DFT results

| Crystal | Symmetry | Method | min. optical phonon freq. at Γ (imag. as negative) [cm-1] |
|---|---|---|---|
| Ag₃Al₇ | C2/m | PET-OMAD-S (machine-learned potential) | 38.58 |
| Pt₄AgCu₅ | P4/mmm | EAM (force field) | 36.93 |
| HgZn₂Se₂Te | P3m1 | Stillinger-Weber (force field) | 40.76 |
| AcCuF₆ | R3̄m | PBEsol | -56.22 |
| WFe₅Al₄ | P4/mmm | PET-OMat-S (machine-learned potential) | 82.30 |
| Na₂AgCl₃ | Immm | PET-MAD-S 1.6 (machine-learned potential) | 62.85 |
| Hf5C4N | C2/m | PET-MAD-S 1.6 (machine-learned potential) | 107.9 |
| Ba₂Cu₄Zn₅ | C2/m | PBEsol | 53.38 |
| ordered InP₀.₅Sb₀.₅ | P3̄m1 | PBEsol | 30.68 |
| SrAu₃Si₂ | C2/m | PET-OMat-S (machine-learned potential) | 36.10 |
| MoPd5 | Cmmm | MEAM (force field) | 112.0 |
| InSbS | C2/m | rVV10 | 45.47 |
| Mg₃YSc₃ | P6₃/m | PBEsol | 61.79 |
| Sc₂NiAl₄Ge₂ | I4/mmm | PET-OMat-S (machine-learned potential) | 82.57 |
| CrCo₅Al₄ | P4/mmm | PBEsol | 104.4 |
| YPtNi | P6̄2m | PET-OMat-S (machine-learned potential) | 75.79 |